Simulation summary

Ga₂CuSe₃I (Cm) by r2SCAN+rVV10 shifted to the HSE06 gap → index of refraction along b at a wavelength of 589 nm 2.89, n(589 nm) at 12° from the a axis 2.98, n(589 nm) at 22° from c 3.05
HoOsB4 (Pbam) by r²SCAN → imaginary part of the interband dielectric function at 0.5 eV 34, imaginary part of the interband dielectric function at 0.75 eV 23, imaginary part of the interband dielectric function at 1 eV 18, imaginary part of the interband dielectric function at 1.25 eV 17, imaginary part of the interband dielectric function at 1.5 eV 14, imaginary part of the interband dielectric function at 2 eV 11